Relaxed structures from a DFT study of Ag on Si's site at the 30° Shockley partial in Si (Fd-3m)

They can include metastable forms and reference structures, such as a clean host or a free molecule. Learned potentials proposed many of the starting structures, and made any amorphous part.

The defect in the dipole's cell (AgSi575, charge -1), relaxed in r2SCAN:
576
Lattice="20.5541 -18.8822 0.9265 19.5229 18.8822 -0.7957 0 0 15.3992" pbc="T T T"
Si 11.994 9.034 -0.318
Si 25.378 8.995 -0.172
Si 14.233 9.82 -0.2
Si 27.586 9.795 -0.243
Si 14.254 12.19 -0.178
Si 16.548 3.534 -0.083
Si 23.218 3.521 -0.065
Si 16.503 5.891 -0.149
Si 23.193 5.873 -0.113
Si 25.418 6.642 -0.145
Si 18.73 6.667 -0.119
Si 18.71 9.025 -0.135
Si 20.937 9.802 -0.129
Si 20.941 12.159 -0.102
Si 23.163 12.941 -0.127
Si 16.499 12.959 -0.114
Si 23.193 15.299 -0.063
Si 21.011 2.739 -0.047
Si 16.552 15.32 -0.04
Si 18.797 16.108 -0.016
Si 12.377 -0.412 0.141
Si 18.908 -0.398 0.081
Si 14.548 0.39 0.068
Si 21.111 0.385 0.062
Si 12.42 -2.78 0.266
Si 25.758 -2.744 0.255
Si 28.089 -6.658 0.403
Si 10.29 -6.039 0.437
Si 10.283 -3.73 0.437
Si 30.325 -3.437 0.444
Si 30.323 -5.829 0.503
Si 8.056 -6.75 0.567
Si 5.877 -2.78 0.675
Si 32.588 -2.686 0.826
Si 5.95 -0.397 0.851
Si 3.785 0.405 0.941
Si 39.54 -0.405 1.068
Si 37.347 0.402 1.12
Si 4.063 2.761 1.162
Si 6.331 3.529 1.243
Si 32.778 -0.333 1.29
Si 6.379 5.894 1.318
Si 33.129 3.617 1.371
Si 30.931 2.932 1.466
Si 33.168 5.954 1.459
Si 8.628 6.65 1.518
Si 10.877 9.848 1.579
Si 9.184 -0.628 1.718
Si 10.948 2.694 1.681
Si 13.138 5.882 1.681
Si 28.774 6.63 1.663
Si 15.358 9.036 1.737
Si 28.714 8.993 1.65
Si 13.172 3.518 1.763
Si 26.574 3.487 1.837
Si 26.554 5.845 1.768
Si 19.851 5.879 1.814
Si 15.369 6.672 1.76
Si 22.073 6.656 1.808
Si 22.046 9.009 1.792
Si 17.592 9.812 1.785
Si 24.266 9.785 1.757
Si 24.26 12.136 1.779
Si 17.606 12.173 1.813
Si 19.837 12.952 1.831
Si 24.469 0.381 1.944
Si 17.679 2.745 1.865
Si 24.356 2.739 1.852
Si 19.897 3.524 1.872
Si 19.884 15.31 1.901
Si 22.111 16.103 1.885
Si 15.594 -0.399 2.042
Si 22.266 -0.404 1.975
Si 28.823 -0.353 1.956
Si 11.243 0.367 2.037
Si 17.799 0.392 2.005
Si 17.952 -16.11 2.091
Si 20.183 -15.321 2.076
Si 20.243 -12.963 2.147
Si 20.176 -3.536 2.112
Si 15.724 -2.753 2.128
Si 22.391 -2.758 2.119
Si 22.473 -12.18 2.165
Si 15.845 -12.147 2.188
Si 15.835 -9.8 2.223
Si 22.49 -9.821 2.195
Si 18.047 -9.021 2.188
Si 24.723 -9.04 2.242
Si 18.019 -6.669 2.177
Si 24.711 -6.678 2.222
Si 13.572 -5.907 2.242
Si 20.234 -5.89 2.168
Si 13.526 -3.554 2.192
Si 26.904 -3.52 2.223
Si 30.848 0.738 2.237
Si 11.397 -9.074 2.349
Si 26.943 -5.884 2.299
Si 9.169 -2.888 2.329
Si 29.131 -2.683 2.299
Si 29.203 -9.848 2.402
Si 11.377 -6.735 2.37
Si 31.448 -6.65 2.463
Si 6.948 -5.968 2.505
Si 6.962 -3.627 2.549
Si 33.693 -5.883 2.661
Si 33.728 -3.512 2.736
Si 7.254 0.362 2.699
Si 36.001 -2.761 2.816
Si 2.712 -0.409 2.859
Si 0.521 0.398 2.91
Si 36.262 -0.405 3.038
Si 34.095 0.407 3.13
Si 7.477 2.704 3.151
Si 34.151 2.786 3.291
Si 32.122 6.774 3.413
Si 9.747 3.434 3.536
Ag 29.73 3.621 3.454
Si 9.755 5.826 3.477
Si 11.994 9.035 3.532
Si 29.971 5.986 3.577
Si 11.99 6.653 3.578
Si 14.231 9.823 3.649
Si 27.599 9.784 3.586
Si 14.316 2.737 3.729
Si 16.498 5.886 3.701
Si 23.2 5.871 3.727
Si 25.419 6.65 3.677
Si 18.726 6.665 3.729
Si 18.71 9.023 3.712
Si 25.383 9.002 3.668
Si 20.936 9.803 3.717
Si 14.249 12.195 3.671
Si 20.947 12.161 3.743
Si 23.171 12.943 3.718
Si 16.493 12.962 3.74
Si 27.601 0.302 3.846
Si 27.577 2.607 3.767
Si 21.031 2.742 3.804
Si 16.541 3.527 3.768
Si 23.243 3.517 3.781
Si 16.54 15.323 3.815
Si 23.215 15.302 3.78
Si 18.783 16.108 3.839
Si 25.455 -0.479 3.919
Si 18.956 -0.391 3.92
Si 14.436 0.386 3.949
Si 21.16 0.389 3.901
Si 21.272 -16.115 3.992
Si 16.851 -15.312 4.037
Si 23.516 -15.323 4.019
Si 19.06 -2.744 4.028
Si 12.224 -0.43 4.047
Si 16.918 -12.956 4.105
Si 23.579 -12.964 4.093
Si 19.137 -12.178 4.081
Si 19.143 -9.822 4.112
Si 21.365 -9.046 4.117
Si 21.339 -6.694 4.103
Si 16.915 -5.878 4.104
Si 23.56 -5.924 4.132
Si 23.498 -3.579 4.067
Si 16.854 -3.529 4.053
Si 12.414 -2.777 4.123
Si 25.709 -2.802 4.113
Si 25.82 -12.188 4.16
Si 12.549 -9.793 4.243
Si 25.846 -9.82 4.182
Si 14.745 -9 4.161
Si 14.709 -6.659 4.155
Si 28.085 -9.036 4.299
Si 28.092 -6.656 4.252
Si 10.248 -5.923 4.292
Si 30.328 -5.831 4.35
Si 10.225 -3.561 4.3
Si 30.337 -3.441 4.285
Si 8.054 -6.747 4.408
Si 5.918 -2.798 4.514
Si 6.13 -0.435 4.637
Si 32.607 -2.693 4.655
Si 3.922 0.388 4.744
Si 30.871 0.743 4.73
Si 39.483 -0.405 4.954
Si 32.915 -0.343 5.019
Si 37.289 0.402 5.016
Si 4.083 2.753 4.999
Si 6.346 3.518 5.075
Si 33.085 3.648 5.241
Si 6.388 5.887 5.159
Si 33.171 5.977 5.331
Si 8.633 6.648 5.362
Si 10.876 9.849 5.429
Si 10.922 2.68 5.545
Si 30.878 2.961 5.478
Si 13.129 5.872 5.533
Si 28.753 6.671 5.48
Si 28.704 9.02 5.501
Si 13.157 3.503 5.616
Si 26.522 3.496 5.641
Si 26.541 5.854 5.582
Si 15.363 6.665 5.609
Si 22.073 6.656 5.647
Si 15.356 9.03 5.583
Si 22.045 9.009 5.637
Si 17.592 9.807 5.632
Si 24.264 9.784 5.599
Si 24.255 12.134 5.63
Si 28.96 -0.338 5.685
Si 17.683 2.747 5.71
Si 24.323 2.735 5.734
Si 19.899 3.525 5.717
Si 19.852 5.88 5.66
Si 17.61 12.168 5.658
Si 19.842 12.951 5.676
Si 19.892 15.309 5.742
Si 22.122 16.103 5.724
Si 15.629 -0.399 5.847
Si 17.825 0.394 5.826
Si 24.427 0.378 5.839
Si 17.94 -16.11 5.942
Si 20.174 -15.319 5.928
Si 22.235 -0.408 5.863
Si 20.239 -12.961 6
Si 22.469 -12.176 6.019
Si 22.489 -9.816 6.047
Si 18.047 -9.021 6.044
Si 18.017 -6.67 6.034
Si 20.231 -5.892 6.023
Si 13.533 -3.556 6.042
Si 20.171 -3.539 5.968
Si 15.73 -2.753 5.97
Si 22.385 -2.761 5.974
Si 11.087 0.347 5.987
Si 15.851 -12.143 6.054
Si 15.835 -9.796 6.08
Si 24.723 -9.035 6.096
Si 24.715 -6.672 6.073
Si 13.578 -5.908 6.085
Si 26.917 -3.51 6.068
Si 29.155 -2.669 6.133
Si 11.396 -9.073 6.172
Si 11.381 -6.737 6.173
Si 26.951 -5.877 6.15
Si 29.204 -9.85 6.25
Si 31.444 -6.649 6.315
Si 9.143 -2.878 6.305
Si 6.941 -5.971 6.352
Si 6.944 -3.631 6.424
Si 33.687 -5.88 6.513
Si 33.721 -3.507 6.592
Si 35.987 -2.753 6.675
Si 2.774 -0.408 6.655
Si 0.581 0.397 6.718
Si 7.089 0.391 6.651
Si 36.133 -0.387 6.925
Si 9.139 -0.625 6.96
Si 33.922 0.442 7.025
Si 7.449 2.722 7.019
Si 34.138 2.803 7.142
Si 9.748 5.832 7.33
Si 32.034 6.721 7.273
Si 9.732 3.442 7.391
Si 29.823 3.558 7.445
Si 29.831 5.915 7.41
Si 11.987 6.654 7.428
Si 11.994 9.034 7.38
Si 27.577 9.81 7.427
Si 16.502 5.892 7.549
Si 25.41 6.647 7.508
Si 25.374 9 7.513
Si 14.234 9.819 7.495
Si 14.256 12.189 7.514
Si 27.832 0.416 7.637
Si 14.329 2.738 7.575
Si 27.637 2.76 7.574
Si 16.548 3.535 7.616
Si 23.205 3.52 7.64
Si 23.188 5.873 7.574
Si 18.73 6.668 7.577
Si 18.71 9.025 7.562
Si 20.936 9.802 7.566
Si 20.941 12.16 7.594
Si 23.163 12.941 7.568
Si 16.5 12.958 7.583
Si 23.193 15.299 7.634
Si 25.623 -0.399 7.738
Si 21.001 2.738 7.664
Si 16.555 15.318 7.654
Si 18.799 16.107 7.682
Si 21.286 -16.116 7.831
Si 12.377 -0.411 7.84
Si 18.907 -0.399 7.785
Si 14.548 0.391 7.768
Si 21.109 0.383 7.766
Si 16.853 -15.313 7.889
Si 23.528 -15.326 7.858
Si 23.585 -12.967 7.937
Si 19.142 -12.173 7.937
Si 16.838 -3.537 7.906
Si 23.53 -3.538 7.915
Si 19.044 -2.752 7.881
Si 16.923 -12.956 7.964
Si 25.827 -12.195 8.004
Si 19.152 -9.816 7.964
Si 25.848 -9.826 8.03
Si 14.711 -9.031 8.015
Si 21.375 -9.033 7.97
Si 14.683 -6.682 8.009
Si 21.356 -6.676 7.954
Si 16.893 -5.891 7.958
Si 23.582 -5.895 7.982
Si 12.42 -2.779 7.966
Si 25.754 -2.747 7.956
Si 12.498 -9.817 8.097
Si 28.086 -9.04 8.149
Si 28.09 -6.66 8.104
Si 10.289 -6.038 8.134
Si 10.283 -3.729 8.136
Si 30.325 -3.436 8.141
Si 30.323 -5.828 8.202
Si 8.052 -6.739 8.253
Si 5.877 -2.779 8.37
Si 32.596 -2.706 8.525
Si 5.95 -0.397 8.547
Si 3.786 0.405 8.639
Si 39.544 -0.406 8.763
Si 37.352 0.401 8.811
Si 4.066 2.76 8.857
Si 6.334 3.527 8.94
Si 32.816 -0.363 8.972
Si 6.381 5.893 9.017
Si 33.111 3.614 9.121
Si 33.139 5.952 9.177
Si 8.629 6.648 9.217
Si 28.7 6.731 9.32
Si 28.686 9.064 9.337
Si 10.878 9.845 9.278
Si 9.183 -0.627 9.416
Si 10.948 2.695 9.379
Si 30.906 2.874 9.367
Si 13.138 5.883 9.38
Si 26.509 5.892 9.443
Si 15.358 9.037 9.435
Si 24.263 9.787 9.448
Si 13.171 3.519 9.461
Si 26.537 3.539 9.503
Si 19.849 5.881 9.512
Si 15.37 6.673 9.458
Si 22.071 6.659 9.499
Si 22.043 9.012 9.488
Si 17.593 9.812 9.484
Si 24.258 12.137 9.474
Si 17.607 12.172 9.512
Si 19.839 12.951 9.529
Si 28.821 -0.378 9.64
Si 24.472 0.39 9.646
Si 17.67 2.746 9.567
Si 24.338 2.744 9.561
Si 19.885 3.526 9.575
Si 19.886 15.309 9.6
Si 22.113 16.1 9.584
Si 15.592 -0.399 9.743
Si 22.267 -0.401 9.681
Si 11.242 0.368 9.736
Si 17.796 0.393 9.706
Si 17.963 -16.113 9.782
Si 20.191 -15.321 9.771
Si 20.249 -12.964 9.848
Si 20.177 -3.535 9.814
Si 15.722 -2.753 9.829
Si 22.394 -2.754 9.82
Si 15.828 -12.156 9.901
Si 22.477 -12.18 9.866
Si 15.826 -9.807 9.928
Si 22.492 -9.82 9.896
Si 18.042 -9.025 9.891
Si 24.723 -9.04 9.944
Si 18.017 -6.673 9.879
Si 24.711 -6.678 9.923
Si 13.57 -5.904 9.943
Si 20.234 -5.89 9.87
Si 13.525 -3.552 9.893
Si 26.901 -3.526 9.921
Si 11.389 -9.063 10.049
Si 26.941 -5.889 10.001
Si 9.168 -2.887 10.028
Si 29.125 -2.702 10.001
Si 30.883 0.611 9.956
Si 29.204 -9.851 10.102
Si 11.375 -6.726 10.072
Si 31.45 -6.653 10.161
Si 6.945 -5.963 10.198
Si 6.96 -3.624 10.245
Si 33.699 -5.896 10.359
Si 33.741 -3.531 10.433
Si 7.253 0.361 10.398
Si 36.011 -2.769 10.515
Si 2.714 -0.412 10.558
Si 0.523 0.396 10.608
Si 36.286 -0.413 10.733
Si 34.121 0.389 10.823
Si 7.476 2.703 10.85
Si 34.205 2.771 10.99
Si 32.032 6.72 11.121
Si 9.746 3.433 11.236
Si 29.784 3.728 11.219
Si 9.755 5.825 11.176
Si 29.79 6.034 11.247
Si 11.994 9.034 11.232
Si 11.99 6.652 11.278
Si 14.232 9.82 11.35
Si 27.582 9.815 11.29
Si 14.311 2.739 11.429
Si 27.649 2.77 11.424
Si 16.498 5.889 11.401
Si 23.186 5.88 11.428
Si 18.729 6.666 11.43
Si 25.399 6.668 11.379
Si 18.71 9.024 11.413
Si 25.372 9.017 11.369
Si 20.938 9.803 11.418
Si 14.251 12.191 11.374
Si 20.947 12.161 11.444
Si 23.173 12.94 11.419
Si 16.495 12.958 11.44
Si 27.697 0.402 11.543
Si 21.02 2.742 11.506
Si 16.535 3.53 11.469
Si 23.228 3.525 11.484
Si 16.544 15.318 11.517
Si 23.216 15.3 11.481
Si 18.786 16.105 11.539
Si 18.952 -0.395 11.621
Si 25.523 -0.396 11.618
Si 14.433 0.388 11.649
Si 21.156 0.389 11.603
Si 21.284 -16.118 11.685
Si 16.89 -15.312 11.732
Si 23.524 -15.325 11.716
Si 19.055 -2.749 11.728
Si 12.222 -0.428 11.747
Si 16.925 -12.956 11.805
Si 23.584 -12.965 11.792
Si 19.144 -12.171 11.78
Si 19.15 -9.815 11.812
Si 21.374 -9.033 11.817
Si 21.353 -6.676 11.803
Si 16.903 -5.891 11.805
Si 23.578 -5.897 11.832
Si 16.847 -3.539 11.753
Si 23.525 -3.541 11.767
Si 12.412 -2.774 11.823
Si 25.744 -2.744 11.808
Si 25.824 -12.188 11.859
Si 12.511 -9.832 11.943
Si 25.849 -9.82 11.882
Si 14.716 -9.028 11.862
Si 14.694 -6.679 11.855
Si 28.088 -9.038 11.999
Si 28.094 -6.658 11.952
Si 10.244 -5.916 11.994
Si 30.332 -5.836 12.049
Si 10.223 -3.555 12
Si 30.343 -3.447 11.987
Si 8.044 -6.725 12.11
Si 5.919 -2.802 12.216
Si 6.129 -0.437 12.338
Si 32.628 -2.724 12.356
Si 3.921 0.386 12.445
Si 30.931 0.608 12.404
Si 32.986 -0.393 12.726
Si 39.488 -0.408 12.655
Si 37.296 0.398 12.719
Si 4.083 2.751 12.7
Si 6.346 3.517 12.776
Si 33.138 3.614 12.932
Si 6.389 5.886 12.859
Si 30.934 2.867 13.008
Si 33.147 5.951 13.016
Si 8.634 6.647 13.063
Si 10.877 9.847 13.129
Si 10.92 2.681 13.246
Si 13.129 5.872 13.234
Si 28.703 6.727 13.212
Si 28.689 9.059 13.206
Si 13.155 3.504 13.318
Si 26.509 5.891 13.302
Si 15.363 6.666 13.31
Si 15.356 9.03 13.286
Si 22.044 9.011 13.341
Si 17.592 9.807 13.334
Si 24.264 9.783 13.312
Si 24.254 12.133 13.336
Si 28.988 -0.354 13.397
Si 17.677 2.747 13.409
Si 24.339 2.745 13.417
Si 19.892 3.526 13.418
Si 26.54 3.538 13.355
Si 19.853 5.882 13.363
Si 22.075 6.658 13.358
Si 17.61 12.167 13.36
Si 19.842 12.95 13.377
Si 19.892 15.308 13.445
Si 22.122 16.102 13.425
Si 15.627 -0.399 13.546
Si 17.822 0.394 13.525
Si 24.441 0.391 13.539
Si 17.974 -16.115 13.635
Si 20.197 -15.319 13.623
Si 22.245 -0.401 13.558
Si 20.247 -12.961 13.696
Si 15.833 -12.153 13.743
Si 22.474 -12.174 13.716
Si 22.493 -9.814 13.745
Si 18.043 -9.024 13.741
Si 18.016 -6.672 13.732
Si 20.232 -5.89 13.722
Si 13.532 -3.556 13.74
Si 20.175 -3.536 13.666
Si 15.728 -2.753 13.669
Si 22.391 -2.754 13.673
Si 11.085 0.348 13.688
Si 15.828 -9.805 13.776
Si 24.726 -9.033 13.794
Si 24.718 -6.67 13.771
Si 13.576 -5.908 13.784
Si 26.951 -5.877 13.847
Si 26.917 -3.509 13.766
Si 29.153 -2.686 13.835
Si 11.391 -9.069 13.874
Si 11.38 -6.733 13.872
Si 29.205 -9.852 13.95
Si 31.446 -6.651 14.017
Si 9.142 -2.877 14.007
Si 6.941 -5.972 14.065
Si 6.944 -3.633 14.131
Si 33.69 -5.887 14.22
Si 33.723 -3.517 14.305
Si 35.989 -2.757 14.376
Si 2.773 -0.41 14.357
Si 0.579 0.396 14.421
Si 7.088 0.39 14.352
Si 36.141 -0.392 14.632
Si 9.139 -0.624 14.662
Si 33.933 0.433 14.748
Si 7.447 2.721 14.721
Si 34.193 2.793 14.832
Si 29.845 3.534 14.97
Si 9.748 5.831 15.031
Si 32.037 6.711 14.964
Si 9.73 3.442 15.093
Si 29.84 5.889 15.075
Si 11.986 6.654 15.129
Si 27.849 0.419 15.337
Si 14.329 2.738 15.275
Si 27.664 2.761 15.269
Si 25.635 -0.395 15.437
Si 21.286 -16.117 15.536
Si 16.886 -15.314 15.571
Si 23.528 -15.327 15.56
Si 16.927 -12.956 15.65
Si 23.585 -12.967 15.636
Si 19.145 -12.171 15.628
Si 16.838 -3.537 15.603
Si 23.533 -3.535 15.615
Si 19.045 -2.751 15.578
Si 25.827 -12.195 15.703
Si 19.154 -9.814 15.66
Si 25.848 -9.826 15.729
Si 14.711 -9.032 15.711
Si 21.376 -9.031 15.666
Si 14.683 -6.683 15.706
Si 21.358 -6.674 15.651
Si 16.893 -5.891 15.655
Si 23.584 -5.893 15.68
Si 12.499 -9.825 15.791
Si 28.086 -9.039 15.847
